Simulation summary

Q: What does r2SCAN molecular dynamics give for one impact of a neutral 6.8 eV Xe atom on clean Pt(111) (incident at 45° from the normal, on a line that passes 1.71 Å from Pt at the top and 0.47 Å from Pt at the top, slab at 0 K, depths below the host's highest atom, negative above it) (remark: one trajectory, not a mean)?
A: The projectile depth d(t = 1.3 fs) is -4.38 angstrom, the projectile depth d(t = 24 fs) is -3.87 angstrom, the projectile depth d(t = 44.4 fs) is -3.40 angstrom, the projectile depth d(t = 64.9 fs) is -2.94 angstrom, the projectile depth d(t = 85.6 fs) is -2.49 angstrom and the projectile depth d(t = 107.8 fs) is -2.08 angstrom.

Q: What does r2SCAN molecular dynamics give for one impact of a neutral 25 eV Ar atom on Cl/Si(100) at a coverage of 10.2 atoms/nm² (starting from the clean p(2×2) buckled-dimer surface) (incident along the normal, on a line that passes 1.95 Å from Cl 1.1 Å below the top and 1.75 Å from Si 4.3 Å below the top, slab at 0 K, depths below the host's highest atom, negative above it) (remark: one trajectory, not a mean)?
A: The projectile depth d(t = 39.2 fs) is 1.80 angstrom, the projectile depth d(t = 46.1 fs) is 2.41 angstrom, the projectile depth d(t = 68.2 fs) is 3.99 angstrom, the projectile depth d(t = 76.8 fs) is 4.28 angstrom, the projectile depth d(t = 233.4 fs) is 3.83 angstrom and the projectile depth d(t = 380.4 fs) is 1.52 angstrom.